Computed values

NaCl-type tin selenide, Mn(Sn), 1 out of 16
functional: HSE06
remark: doubtful: the moment doesn't fit the electron count, so bands are partly filled on this k-mesh
computed E_gap (HOMO-LUMO): 0.000 eV
net spin magnetization integrated over the cell: 5.25 μB
largest on-site spin moment: 4.544 μB

Ge₅Si₇ (space group Pm), Vac(Ge) (q = 0) (site 2 of 5), 24-site supercell
functional: LDA
computed E_gap (HOMO-LUMO): 0.000 eV

Si₄CGe₃ (space group Pmm2), Si(Ge) (q = 0) (site 2 of 2), 32-site supercell
functional: HSE06
computed E_gap (HOMO-LUMO): 0.000 eV

RbAuS₂O₈ (space group P-1), Vac(O) (q = 0) (site 1 of 4), 36-site supercell
functional: r²SCAN
computed E_gap (HOMO-LUMO): 2.196 eV

ordered Ge₀.₈₇₅Si₀.₁₂₅ (space group Pm), Vac(Ge) (q = 0) (site 12 of 14), 64-site supercell
functional: GFN1-xTB (tight binding)
computed E_gap (HOMO-LUMO): 0.000 eV

MgZnBi, Pb(Bi) in a sheet, 1 out of 8
functional: r²SCAN+SOC
computed E_gap (HOMO-LUMO): 0.000 eV

CdHg₆Te₇ (space group Cm)
functional: HSEsol
computed E_gap (HOMO-LUMO): 0.093 eV

Sn7Si9 (space group Cm), neutral Si vacancy (site 4 of 9), 48-atom cell
functional: r²SCAN
computed E_gap (HOMO-LUMO): 0.000 eV

stannite-type Cu₂HgSnSe₄
functional: TASK
computed E_gap (HOMO-LUMO): 0.000 eV

BaWN₃ (space group P1), C(N) (site 6 of 6), 16.7% C doping
functional: WC
remark: doubtful: the moment doesn't fit the electron count, so bands are partly filled on this k-mesh
computed E_gap (HOMO-LUMO): 0.000 eV

Tl₂Po (space group P3), Sb(Po) (site 1 of 3), 11.1% Sb doping
functional: optB88-vdW
remark: doubtful: the moment doesn't fit the electron count, so bands are partly filled on this k-mesh
computed E_gap (HOMO-LUMO): 0.000 eV

CuPbF₆ (space group P-1), Vac(Pb) (q = 0), 32-site supercell
functional: HSE06
computed E_gap (HOMO-LUMO): 1.355 eV

ordered Sn₀.₀₆₂₅Ge₀.₇₅Si₀.₁₈₇₅ (space group P3m1)
functional: N12
computed E_gap (HOMO-LUMO): 0.000 eV

SnGeSi14 (space group I-4m2), neutral Si vacancy (next to 4 Si), 32-atom cell
functional: HSE06
computed E_gap (HOMO-LUMO): 0.000 eV

ordered Hg₀.₂₅Zn₀.₇₅O (space group Pmn2₁), Se(O) (site 2 of 3), 1 out of 16
functional: GW (G0W0@r²SCAN)
computed E_gap (HOMO-LUMO): 0.660 eV

BaSrTiSe₄ (space group P2₁/m), Nb(Ti), 1 out of 4
functional: ωB97X
computed E_gap (HOMO-LUMO): 6.414 eV
net spin magnetization integrated over the cell: 1 μB
largest on-site spin moment: 0.697 μB

2H-tungsten ditelluride, Mg(W), 1 out of 8
functional: optB88-vdW
computed E_gap (HOMO-LUMO): 0.000 eV

open-framework silicon (Si24), F(Si) (site 2 of 3), 1 out of 36
functional: GGA-PBEsol
computed E_gap (HOMO-LUMO): 0.000 eV

Ge₂As₂Te₅ (space group P-3m1), Re(Ge), 12.5% Re doping
functional: HSE06
computed E_gap (HOMO-LUMO): 0.020 eV

Rb₂NaMnH₆ (space group P-3m1), Vac(Mn) (q = 0), 60-site supercell
functional: HSE06
computed E_gap (HOMO-LUMO): 1.477 eV
net spin magnetization integrated over the cell: 13 μB

In₄Al₃AsSb₆ (space group P1), Vac(Sb) (q = 0) (site 2 of 6), 28-site supercell
functional: HSE06
computed E_gap (HOMO-LUMO): 0.000 eV

In₃PAs₂ (space group Cm)
functional: LDA
computed E_gap (HOMO-LUMO): 0.000 eV

SnGeSi₂O₈ (space group P-4), N(O) (next to 1 Si), 1 out of 16
functional: HSE06
computed E_gap (HOMO-LUMO): 3.218 eV
net spin magnetization integrated over the cell: 1 μB
largest on-site spin moment: 0.598 μB

Mg₂SnSiN₄ (space group P2₁), C(N) (site 4 of 4), 1 out of 16
functional: r²SCAN
computed E_gap (HOMO-LUMO): 1.086 eV